Relaxed structures from a DFT study of an N vacancy near the interface of Si3N4 on Si(111)

They can include metastable forms and reference structures, such as a clean host or a free molecule. Learned potentials proposed many of the starting structures, and made any amorphous part.

A periodic cell (H25N82Si172, charge +3), relaxed in r2SCAN:
279
Lattice="11.5491 0 0 0 13.3358 0 -0.9832 0.6514 26.3475" pbc="T T T"
Si 11.144 6.681 0.429
Si 1.623 3.367 0.465
Si 7.437 6.499 0.452
Si 3.604 6.89 0.578
Si 1.821 10.155 0.607
Si 3.504 0.166 0.728
Si 11.23 0.297 0.692
Si 5.274 3.589 0.675
Si 5.707 10.211 0.73
Si 9.343 10.226 0.907
Si 9.348 3.375 0.99
Si 7.512 0.18 1.128
Si 1.641 5.665 1.186
Si 11.349 8.993 1.23
Si 7.503 8.848 1.397
Si 5.467 5.746 1.532
Si 3.718 9.082 1.453
Si 1.596 12.378 1.473
Si 3.505 2.364 1.557
Si 7.273 2.471 1.615
Si 9.35 5.662 1.597
Si 5.486 12.411 1.56
Si 11.35 2.398 1.703
Si 9.457 12.406 1.787
Si 1.671 5.661 3.666
Si 11.337 8.988 3.695
Si 3.645 9.028 3.809
Si 7.463 8.958 3.793
Si 1.636 12.365 3.849
Si 3.565 2.36 3.899
Si 7.392 2.404 3.948
Si 5.521 5.722 3.889
Si 9.363 5.692 3.934
Si 5.492 12.396 3.896
Si 11.31 2.355 4.01
Si 9.433 12.367 4.069
Si 1.706 7.881 4.537
Si 3.58 4.596 4.636
Si 9.422 7.932 4.63
Si 3.586 11.249 4.621
Si 7.438 11.226 4.613
Si 1.687 1.23 4.739
Si 5.501 1.273 4.728
Si 7.434 4.609 4.735
Si 11.333 4.602 4.671
Si 5.542 7.934 4.683
Si 11.344 11.178 4.69
Si 9.343 1.281 4.753
Si 1.7 7.872 6.93
Si -0.245 4.565 7.037
Si 3.599 4.562 7.023
Si 5.524 7.92 7.033
Si 9.389 7.903 6.992
Si -0.235 11.226 7.036
Si 3.598 11.235 6.963
Si 7.418 11.244 6.986
Si 1.687 1.235 7.082
Si 9.343 1.25 7.097
Si 5.518 1.262 7.071
Si 7.449 4.586 7.08
Si 1.705 10.103 7.74
Si -0.217 6.789 7.776
Si 3.615 6.776 7.811
Si 7.451 6.816 7.82
Si 5.513 10.148 7.82
Si 9.353 10.131 7.751
Si 3.626 13.435 7.806
Si -0.248 13.478 7.84
Si 1.68 3.471 7.87
Si 5.543 3.483 7.899
Si 9.37 3.46 7.891
Si 7.418 13.459 7.882
Si -0.217 6.763 10.122
Si 1.697 10.124 10.065
Si 9.327 10.113 10.079
Si 3.643 13.408 10.134
Si 1.674 3.466 10.249
Si 3.629 6.738 10.177
Si 7.418 6.795 10.171
Si 5.499 10.138 10.183
Si -0.247 13.511 10.203
Si 9.347 3.425 10.268
Si 5.577 3.464 10.293
Si 7.402 13.449 10.271
Si -0.247 9.028 10.734
Si 3.637 2.286 10.887
Si 9.37 5.693 10.883
Si 3.579 8.97 10.879
Si 7.42 9.012 10.947
Si 9.385 12.325 10.869
Si 1.703 12.353 10.875
Si 1.703 5.703 11.046
Si -0.253 2.402 11.126
Si 5.552 5.696 11.136
Si 5.491 12.315 11.126
Si 7.452 2.3 11.229
Si -0.281 9.015 13.014
Si 3.637 2.23 13.199
Si 9.354 5.756 13.194
Si 3.499 8.953 13.196
Si 9.383 12.309 13.174
Si 1.667 12.41 13.202
Si 7.341 9.01 13.295
Si 1.801 5.737 13.442
Si -0.279 2.553 13.547
Si 5.582 5.708 13.578
Si 5.406 12.178 13.562
Si 7.485 2.244 13.738
Si 9.353 7.999 13.897
Si -0.201 11.212 13.861
Si 1.664 1.315 14.07
Si 3.695 4.379 14.103
Si 1.54 8.008 14.108
Si 3.363 11.048 14.148
Si 7.497 11.206 14.056
Si -0.246 5.025 14.234
Si 9.572 1.04 14.259
Si 5.386 8.02 14.254
Si 5.35 1.02 14.408
Si 7.618 4.654 14.352
H 7.769 11.094 15.518
N 9.673 8.201 15.605
N 0.149 11.211 15.603
N 3.701 3.743 15.704
N 1.961 1.407 15.795
H 6.398 2.571 15.78
N -0.547 5.884 15.829
N 1.031 8.415 15.807
N 2.962 10.421 15.787
N 9.942 13.61 15.805
N 5.127 8.414 15.945
N 8.022 4.958 16.034
H 9.328 9.085 15.966
Si -0.427 7.619 16.329
Si 1.317 10.092 16.286
N 4.716 0.857 16.363
Si 3.342 2.188 16.425
H 1.214 1.183 16.454
H -0.397 3.264 16.614
Si 9.653 5.092 16.618
H 5.37 7.673 16.602
Si -0.599 12.372 16.614
N 6.788 2.56 16.719
Si 4.354 9.78 16.675
N 5.346 11.213 16.683
N 10.166 3.447 16.762
H 2.412 13.163 16.961
Si 8.876 13.426 17.136
N 7.207 13.24 17.19
Si 6.994 4.18 17.281
Si 4.007 4.466 17.28
Si 4.453 12.562 17.36
N 5.559 4.954 17.54
H 8.132 7.986 17.518
Si 6.057 1.286 17.558
H 1.887 5.444 17.617
N 9.607 11.891 17.576
N 2.851 12.642 17.722
Si 6.628 11.675 17.777
N 0.403 13.102 17.826
N 3.266 2.927 17.929
N 2.828 5.54 17.977
N 10.817 8.207 18.037
N 1.043 10.421 17.992
N 9.509 5.889 18.143
Si 9.598 2.813 18.234
N 3.851 9.441 18.295
N 9.418 1.123 18.379
Si 9.222 7.525 18.372
H 2.869 9.696 18.404
H -0.179 13.738 18.367
N 7.67 10.491 18.513
N 8.091 3.665 18.602
Si 1.516 12.036 18.596
N 5.481 12.489 18.786
H 10.074 5.489 18.887
Si 0.073 9.388 19.009
N 5.162 1.67 19.147
H 0.128 3.641 19.075
Si 9.174 11.266 19.075
N -0.631 3.027 19.34
H 7.342 1.197 19.419
Si 3.752 2.683 19.513
N 6.036 8.251 19.481
Si 3.012 5.654 19.674
Si 4.393 8.656 19.727
Si 7.266 9.375 19.698
Si 8.672 0.739 19.873
H 1.691 1.689 19.886
N 10.316 10.228 19.945
N 8.429 7.893 19.964
N 3.605 7.203 20.056
Si 5.52 13.63 20.088
Si 7.747 4.223 20.164
N 8.532 12.393 20.233
N 4.018 4.276 20.275
N 6.591 5.486 20.301
N 1.207 9.042 20.301
N 1.703 11.97 20.302
N 2.445 2.015 20.485
N 1.456 6.132 20.513
Si 6.81 7.092 20.482
Si 2.144 7.685 20.844
H 9.046 7.983 20.78
Si 10.366 3.22 20.925
N 9.24 4.551 20.92
N 9.172 1.869 21.088
N 6.726 3.27 21.22
Si 5.473 4.483 21.219
N 7.147 10.072 21.226
N 4.507 12.871 21.224
Si 1.436 10.508 21.283
N 6.664 0.598 21.458
Si 2.908 12.448 21.543
N 0.278 3.927 21.743
Si 10.248 10.183 21.738
Si 7.767 11.662 21.728
Si 7.612 1.993 21.918
Si 0.596 5.584 21.869
Si 3.825 9.453 22.057
Si 2.1 1.921 22.18
N 6.56 7.416 22.163
N 2.86 10.844 22.182
N 2.676 8.165 22.426
N 0.216 10.5 22.44
Si 9.407 5.053 22.513
N 10.65 6.259 22.47
Si 5.574 13.156 22.538
Si 6.632 9.039 22.578
N 9.174 11.264 22.553
N 9.625 8.79 22.721
N 2.508 13.629 22.69
N 5.167 5.038 22.87
N 6.591 11.942 23.068
N 0.633 1.919 23.153
N 3.349 2.688 23.215
H 2.475 5.38 23.176
N 5.101 9.546 23.158
N 8.028 5.501 23.317
N 1.565 5.82 23.312
N 9.966 3.658 23.425
Si 6.449 6.148 23.389
Si 0.116 3.533 23.457
N 7.822 1.921 23.619
Si 10.447 7.52 23.61
Si 1.901 7.48 23.805
Si 8.952 10.026 23.763
N 5.014 0.613 23.95
Si 3.339 1.059 23.979
Si 4.391 3.866 23.98
N 0.388 8.236 24.112
N 7.349 9.606 24.088
Si 0.24 9.986 24.113
Si 5.974 10.698 24.107
Si 6.38 1.566 24.534
Si 9.13 2.682 24.563
Si 0.612 1.697 24.861
N 5.617 3.019 24.857
N 10.237 10.28 24.856
Si 8.346 5.704 24.989
H 3.846 7.936 24.952
H 2.141 11.133 24.966
N 0.658 3.462 25.145
N 9.666 6.891 25.1
H 6.294 3.702 25.194
N 6.728 6.465 25.156
N 2.918 7.591 25.186
N 1.217 10.813 25.228
H 10.22 11.22 25.237
N 2.194 0.966 25.337
N 10.361 1.459 25.322
H 3.353 5.568 25.31
H 5.011 12.31 25.279
N 3.848 4.684 25.377
N 5.082 11.301 25.409
N 8.531 4.037 25.596
H 7.674 13.352 25.566
N 7.092 0.799 25.841
H 8.157 11.279 25.827

A periodic cell (H25N82Si172, net moment 1 μB), relaxed in r2SCAN:
279
Lattice="11.5491 0 0 0 13.3358 0 -0.9832 0.6514 26.3475" pbc="T T T"
Si 1.61 3.366 0.499
Si 7.415 6.509 0.47
Si 11.132 6.685 0.465
Si 3.595 6.895 0.617
Si 11.23 0.299 0.726
Si 5.271 3.585 0.711
Si 1.805 10.166 0.661
Si 3.503 0.172 0.768
Si 5.686 10.206 0.759
Si 9.33 10.231 0.935
Si 9.339 3.375 1.004
Si 7.502 0.182 1.15
Si 1.619 5.666 1.196
Si 11.327 8.993 1.274
Si 7.479 8.85 1.404
Si 5.439 5.743 1.547
Si 3.689 9.081 1.48
Si 1.581 12.382 1.492
Si 3.482 2.367 1.577
Si 7.257 2.471 1.619
Si 9.315 5.66 1.593
Si 5.475 12.407 1.574
Si 11.32 2.397 1.719
Si 9.441 12.412 1.811
Si 1.656 5.674 3.678
Si 11.319 9.003 3.729
Si 3.631 9.041 3.837
Si 7.445 8.971 3.807
Si 3.551 2.375 3.922
Si 5.506 5.734 3.907
Si 9.346 5.702 3.936
Si 1.624 12.378 3.875
Si 5.482 12.404 3.914
Si 7.379 2.412 3.958
Si 11.298 2.366 4.03
Si 9.42 12.379 4.095
Si 1.685 7.889 4.541
Si 3.558 4.607 4.635
Si 9.395 7.937 4.628
Si 7.419 11.233 4.615
Si 3.568 11.258 4.625
Si 1.665 1.24 4.745
Si 5.479 1.28 4.723
Si 7.414 4.616 4.727
Si 11.308 4.612 4.657
Si 5.522 7.941 4.686
Si 11.324 11.193 4.705
Si 9.325 1.292 4.755
Si 1.687 7.893 6.936
Si -0.261 4.592 7.023
Si 3.584 4.586 7.022
Si 5.512 7.941 7.04
Si 9.372 7.925 6.994
Si 3.586 11.256 6.973
Si 7.407 11.26 6.993
Si 1.674 1.253 7.091
Si 5.507 1.278 7.069
Si 9.332 1.268 7.104
Si 7.439 4.609 7.073
Si -0.248 11.244 7.055
Si 1.687 10.12 7.734
Si 1.653 3.493 7.841
Si -0.24 6.809 7.757
Si 3.598 6.794 7.799
Si 7.433 6.835 7.81
Si 9.332 10.145 7.75
Si 5.496 10.165 7.815
Si -0.266 13.495 7.839
Si 3.608 13.453 7.8
Si 5.526 3.501 7.863
Si 9.356 3.483 7.867
Si 7.4 13.474 7.867
Si -0.237 6.798 10.103
Si 1.685 10.149 10.064
Si 9.31 10.134 10.086
Si 3.632 13.442 10.132
Si 1.649 3.5 10.216
Si 5.565 3.49 10.249
Si 9.347 3.46 10.242
Si 3.622 6.768 10.168
Si 7.411 6.822 10.165
Si 5.491 10.168 10.185
Si -0.255 13.53 10.209
Si 7.395 13.468 10.259
Si -0.266 9.051 10.721
Si 3.608 2.335 10.824
Si 9.355 5.72 10.866
Si 3.564 8.998 10.862
Si 9.369 12.344 10.861
Si 1.695 12.372 10.867
Si 1.68 5.735 10.997
Si 7.397 9.031 10.952
Si -0.27 2.423 11.105
Si 5.543 5.704 11.098
Si 5.474 12.343 11.119
Si 7.447 2.334 11.154
Si -0.305 9.053 13.007
Si 3.603 2.322 13.119
Si 9.359 5.797 13.183
Si 3.485 9.009 13.187
Si 9.379 12.334 13.173
Si 1.671 12.435 13.201
Si 7.311 9.038 13.316
Si 1.778 5.793 13.385
Si -0.28 2.562 13.533
Si 5.585 5.685 13.537
Si 7.476 2.3 13.623
Si 5.412 12.306 13.563
Si -0.207 11.238 13.849
Si 9.332 8.03 13.899
Si 1.67 1.341 14.036
Si 7.465 11.251 14.047
Si 3.633 4.454 14.065
Si 1.517 8.044 14.072
Si 9.539 1.071 14.236
Si -0.246 5.029 14.193
Si 5.337 7.966 14.188
Si 3.393 11.107 14.158
Si 5.328 1.204 14.323
Si 7.638 4.656 14.32
H 7.719 11.126 15.519
N 9.668 8.212 15.618
N 0.141 11.224 15.607
N 1.984 1.429 15.746
N 3.542 3.879 15.68
H 7.065 2.253 15.765
N -0.531 5.888 15.815
N 1.032 8.424 15.81
N 2.978 10.41 15.822
N 9.874 13.621 15.811
N 4.991 8.229 15.928
N 8.079 4.873 16.021
H 9.354 9.109 15.979
N 4.799 1.237 16.064
Si 3.363 2.249 16.302
Si -0.427 7.614 16.311
Si 1.298 10.101 16.281
H 1.422 0.922 16.431
H -0.313 3.235 16.642
Si 9.706 5.055 16.611
H 5.462 7.594 16.571
Si 4.343 9.647 16.591
Si -0.607 12.414 16.593
N 7.144 2.343 16.778
N 10.257 3.433 16.815
N 5.399 10.922 16.986
Si 7.094 4.021 17.249
Si 8.822 13.444 17.163
Si 4.022 4.422 17.256
H 3.186 12.975 17.273
N 7.132 13.131 17.255
Si 5.978 1.215 17.353
N 5.623 4.712 17.496
H 8.133 7.903 17.54
H 2.012 5.623 17.569
N 9.653 11.936 17.617
N 0.536 13.113 17.727
Si 6.732 11.56 17.84
N 3.302 2.876 17.883
N 2.916 5.525 18.011
N 10.829 8.196 18.048
N 1.046 10.41 18.007
N 9.563 5.857 18.14
N 3.104 12.415 18.118
H 0.05 0.507 18.249
Si 9.647 2.783 18.261
Si 4.414 11.403 18.349
N 9.446 1.097 18.408
Si 9.251 7.481 18.376
N 3.834 9.656 18.47
N 7.85 10.381 18.508
N 8.163 3.659 18.631
H 2.804 9.631 18.557
Si 1.522 12.026 18.62
H 10.132 5.453 18.877
N 5.172 1.434 19.01
Si 0.086 9.368 19.026
H 0.153 3.608 19.134
Si 9.256 11.25 19.102
N 5.739 12.009 19.215
Si 3.792 2.568 19.446
N -0.592 2.975 19.395
H 7.376 1.132 19.486
N 6.075 8.248 19.494
Si 3.058 5.608 19.697
Si 7.354 9.343 19.727
Si 8.718 0.705 19.899
H 1.655 1.797 19.886
Si 4.463 8.641 19.874
N 3.615 7.211 20.035
N 8.466 7.839 19.987
N 10.373 10.21 19.99
Si 5.607 13.509 20.093
N 4.066 4.203 20.245
Si 7.777 4.198 20.171
N 6.61 5.458 20.31
N 1.24 9.021 20.311
N 1.634 11.957 20.345
N 8.595 12.358 20.258
N 2.467 1.966 20.477
N 1.507 6.097 20.549
Si 6.845 7.062 20.502
H 9.088 7.918 20.801
N 9.259 4.526 20.947
Si 2.16 7.662 20.866
Si 10.38 3.188 20.975
N 9.198 1.832 21.126
N 6.742 3.218 21.201
Si 5.496 4.433 21.221
N 4.454 12.971 21.236
N 7.189 10.033 21.252
Si 1.428 10.491 21.31
N 6.69 0.534 21.491
Si 2.876 12.473 21.558
Si 7.768 11.656 21.741
N 0.305 3.912 21.773
Si 10.259 10.175 21.781
Si 7.63 1.948 21.932
Si 0.617 5.565 21.905
Si 3.831 9.438 22.128
Si 2.103 1.911 22.189
N 6.562 7.398 22.17
N 2.885 10.839 22.154
N 2.689 8.147 22.446
Si 9.417 5.039 22.537
N 10.665 6.248 22.485
N 0.231 10.471 22.483
Si 6.653 9.019 22.605
N 9.173 11.258 22.585
Si 5.542 13.145 22.557
N 9.632 8.78 22.746
N 2.476 13.614 22.732
N 5.177 5.01 22.861
N 6.548 11.902 23.061
N 0.633 1.906 23.17
N 3.35 2.672 23.222
H 2.482 5.358 23.234
N 5.114 9.505 23.198
N 8.039 5.497 23.33
N 1.579 5.816 23.341
N 9.969 3.632 23.426
Si 6.453 6.125 23.405
Si 0.12 3.514 23.488
N 7.826 1.897 23.63
Si 10.452 7.507 23.64
Si 1.911 7.468 23.844
Si 8.957 10.017 23.796
N 5.001 0.602 23.969
Si 3.322 1.05 24.012
Si 4.396 3.848 23.993
N 0.399 8.22 24.131
N 7.356 9.594 24.112
Si 5.972 10.678 24.142
Si 0.248 9.969 24.163
Si 6.382 1.545 24.55
Si 9.134 2.667 24.584
N 5.627 3.003 24.848
Si 0.606 1.685 24.888
N 10.24 10.257 24.88
Si 8.342 5.7 25.017
H 3.871 7.881 24.988
H 2.145 11.113 25.025
N 9.664 6.888 25.114
N 0.654 3.453 25.162
H 6.293 3.681 25.216
N 6.718 6.459 25.157
N 2.923 7.59 25.211
N 10.357 1.449 25.333
H 3.339 5.535 25.331
N 1.211 10.808 25.267
H 10.22 11.173 25.312
H 5.012 12.297 25.3
N 2.188 0.962 25.363
N 3.86 4.667 25.387
N 5.058 11.285 25.419
N 8.528 4.025 25.596
H 7.69 13.346 25.599
H 8.161 11.283 25.845
N 7.084 0.78 25.855

A periodic cell (H25N82Si172, charge -2, net moment 1 μB), relaxed in r2SCAN:
279
Lattice="11.5491 0 0 0 13.3358 0 -0.9832 0.6514 26.3475" pbc="T T T"
Si 1.615 3.369 0.518
Si 7.414 6.501 0.466
Si 11.126 6.675 0.464
Si 3.589 6.878 0.634
Si 11.24 0.303 0.72
Si 5.276 3.579 0.71
Si 1.809 10.158 0.658
Si 5.691 10.208 0.738
Si 3.504 0.174 0.766
Si 9.329 10.231 0.933
Si 9.338 3.376 1.022
Si 7.508 0.177 1.141
Si 1.611 5.664 1.217
Si 11.325 8.99 1.253
Si 7.479 8.847 1.394
Si 3.697 9.076 1.473
Si 1.586 12.378 1.486
Si 3.488 2.365 1.587
Si 7.258 2.462 1.621
Si 5.442 5.735 1.554
Si 9.312 5.66 1.605
Si 5.478 12.405 1.563
Si 11.322 2.395 1.729
Si 9.449 12.413 1.804
Si 1.656 5.671 3.688
Si 11.324 8.999 3.714
Si 3.638 9.038 3.829
Si 7.449 8.969 3.797
Si 3.558 2.371 3.929
Si 5.512 5.729 3.91
Si 9.349 5.703 3.942
Si 1.631 12.378 3.865
Si 5.489 12.401 3.903
Si 7.384 2.404 3.958
Si 11.303 2.364 4.037
Si 9.427 12.379 4.086
Si 1.69 7.889 4.538
Si 3.563 4.603 4.639
Si 9.402 7.94 4.624
Si 7.426 11.232 4.605
Si 3.575 11.256 4.616
Si 1.671 1.236 4.748
Si 5.486 1.272 4.725
Si 7.42 4.609 4.726
Si 11.309 4.609 4.665
Si 5.529 7.939 4.683
Si 11.333 11.191 4.688
Si 9.33 1.287 4.758
Si 1.694 7.894 6.93
Si -0.256 4.592 7.027
Si 3.591 4.583 7.022
Si 5.519 7.94 7.034
Si 9.382 7.928 6.987
Si -0.235 11.25 7.032
Si 3.594 11.258 6.961
Si 7.417 11.26 6.982
Si 1.68 1.252 7.094
Si 5.515 1.27 7.068
Si 9.339 1.266 7.105
Si 7.446 4.603 7.067
Si 1.693 10.124 7.719
Si 9.351 10.153 7.729
Si 1.659 3.492 7.846
Si -0.232 6.811 7.756
Si 3.605 6.792 7.794
Si 7.443 6.83 7.795
Si 5.504 10.168 7.804
Si -0.259 13.492 7.842
Si 3.614 13.45 7.802
Si 5.535 3.493 7.857
Si 9.362 3.48 7.87
Si 7.409 13.469 7.872
Si 1.692 10.159 10.043
Si -0.228 6.801 10.102
Si 7.423 6.818 10.144
Si 9.34 10.148 10.058
Si 3.638 13.441 10.134
Si 1.655 3.501 10.221
Si 5.577 3.484 10.238
Si 9.354 3.458 10.244
Si 3.629 6.768 10.159
Si 5.5 10.171 10.169
Si -0.25 13.529 10.213
Si 7.404 13.462 10.266
Si -0.249 9.056 10.72
Si 3.618 2.337 10.825
Si 3.564 9.005 10.836
Si 9.364 5.721 10.866
Si 7.431 9.04 10.888
Si 9.377 12.343 10.883
Si 1.7 12.374 10.877
Si 1.688 5.738 11.002
Si -0.266 2.422 11.112
Si 5.554 5.697 11.079
Si 5.479 12.341 11.126
Si 7.456 2.329 11.164
Si -0.275 9.062 13.008
Si 3.614 2.33 13.119
Si 3.486 9.024 13.149
Si 9.363 5.8 13.183
Si 7.362 9.051 13.225
Si 9.391 12.325 13.202
Si 1.686 12.432 13.212
Si 1.78 5.801 13.391
Si -0.279 2.56 13.541
Si 5.593 5.697 13.506
Si 7.486 2.293 13.64
Si 5.407 12.3 13.57
Si 9.359 8.04 13.884
Si -0.188 11.238 13.884
Si 1.677 1.348 14.03
Si 7.46 11.236 14.037
Si 3.639 4.465 14.065
Si 5.389 8.008 14.055
Si 1.534 8.053 14.088
Si -0.245 5.033 14.201
Si 3.393 11.095 14.185
Si 9.557 1.056 14.275
Si 5.327 1.202 14.333
Si 7.633 4.657 14.316
H 7.667 11.044 15.506
N 9.677 8.22 15.601
N 0.161 11.212 15.622
N 1.97 1.454 15.737
N 3.528 3.889 15.676
N 5.139 8.342 15.734
H 7.076 2.23 15.775
N -0.544 5.883 15.811
N 1.033 8.419 15.808
N 2.993 10.41 15.798
N 9.896 13.594 15.836
N 8.057 4.876 16.015
H 9.337 9.1 15.979
N 4.789 1.243 16.059
Si 3.355 2.255 16.307
Si -0.428 7.621 16.328
Si 1.341 10.093 16.326
H 1.529 0.803 16.396
H 5.624 7.718 16.377
H -0.356 3.211 16.63
Si 9.686 5.054 16.608
Si -0.557 12.397 16.647
Si 4.292 9.529 16.664
N 7.126 2.337 16.787
N 10.213 3.419 16.786
Si 7.066 4.017 17.249
N 7.107 13.082 17.195
Si 8.815 13.388 17.172
Si 4.002 4.438 17.261
Si 5.97 1.187 17.358
N 5.296 10.721 17.355
H 3.457 12.591 17.412
N 5.603 4.72 17.482
H 8.141 7.892 17.515
H 1.961 5.477 17.658
N 9.693 11.93 17.658
N 0.65 13.081 17.719
H 3.27 7.761 17.767
N 3.278 2.897 17.881
Si 6.656 11.55 17.91
N 2.904 5.559 18.02
N 3.623 8.689 17.998
N 0.995 10.42 18.018
N 9.557 5.854 18.133
N 10.826 8.182 18.058
H 0.269 0.558 18.199
Si 9.6 2.77 18.239
N 3.229 12.251 18.342
N 9.4 1.089 18.402
Si 9.233 7.481 18.39
N 7.862 10.396 18.527
N 8.134 3.67 18.629
Si 1.597 11.962 18.667
H 10.155 5.456 18.85
Si 4.469 11.16 18.918
N 5.167 1.469 19.006
Si 0.113 9.349 19.047
H 0.165 3.541 19.073
Si 9.263 11.233 19.133
N 5.893 12.108 19.334
Si 3.786 2.579 19.444
N -0.629 2.983 19.353
H 7.361 1.101 19.509
N 6.008 8.306 19.524
Si 4.306 8.768 19.643
Si 3.079 5.628 19.728
Si 7.311 9.348 19.717
Si 8.716 0.696 19.917
H 1.779 1.48 19.935
N 8.413 7.829 19.969
N 10.375 10.182 20.016
Si 5.626 13.573 20.119
Si 7.758 4.238 20.166
N 3.705 7.153 20.156
N 4.052 4.181 20.26
N 6.571 5.477 20.296
N 1.241 9 20.349
N 8.634 12.361 20.304
N 1.576 11.968 20.407
N 2.477 1.975 20.485
N 1.507 6.114 20.546
Si 6.729 7.096 20.481
H 9.021 7.898 20.792
Si 10.374 3.208 20.932
N 9.247 4.539 20.943
Si 2.234 7.665 20.893
N 9.195 1.855 21.124
N 6.754 3.262 21.216
Si 5.482 4.443 21.216
N 4.441 12.993 21.249
N 7.218 10.013 21.268
Si 1.428 10.475 21.335
N 6.653 0.63 21.535
Si 2.874 12.443 21.581
N 0.266 3.926 21.744
Si 7.783 11.617 21.741
Si 10.257 10.148 21.795
Si 7.632 1.992 21.942
Si 0.593 5.579 21.862
Si 3.812 9.391 22.079
Si 2.123 1.909 22.193
N 6.553 7.388 22.182
N 2.877 10.825 22.196
Si 9.413 5.044 22.534
N 10.649 6.261 22.476
N 2.649 8.12 22.516
N 0.223 10.431 22.513
Si 6.632 9.011 22.595
N 9.181 11.243 22.612
Si 5.541 13.16 22.555
N 2.465 13.612 22.749
N 9.616 8.763 22.774
N 5.173 5.005 22.871
N 6.554 11.913 23.045
N 0.663 1.967 23.181
N 3.368 2.669 23.229
H 2.428 5.309 23.24
N 5.097 9.507 23.182
N 8.028 5.48 23.336
N 1.518 5.755 23.354
Si 6.446 6.127 23.395
Si 0.149 3.583 23.489
N 9.992 3.683 23.472
N 7.845 1.93 23.645
Si 10.432 7.494 23.648
Si 8.942 10.002 23.808
Si 1.869 7.426 23.867
Si 3.329 1.046 24.015
Si 4.408 3.845 23.995
N 5.004 13.927 23.995
N 7.336 9.593 24.117
Si 5.953 10.677 24.11
N 0.367 8.187 24.192
Si 0.232 9.937 24.177
Si 6.394 1.546 24.547
Si 9.15 2.692 24.592
Si 0.62 1.723 24.888
N 5.634 2.999 24.864
N 10.225 10.243 24.909
Si 8.33 5.686 25.015
H 3.823 7.858 24.985
H 2.131 11.093 25.005
N 9.648 6.868 25.128
N 0.665 3.475 25.19
H 6.309 3.679 25.211
N 6.711 6.448 25.165
N 2.894 7.529 25.236
N 10.373 1.468 25.34
H 3.365 5.541 25.334
N 1.205 10.785 25.273
H 10.213 11.183 25.289
H 4.994 12.301 25.275
N 2.19 0.978 25.371
N 3.865 4.66 25.394
N 5.063 11.292 25.41
N 8.52 4.027 25.621
H 7.689 13.333 25.592
H 8.152 11.287 25.849
N 7.098 0.777 25.853
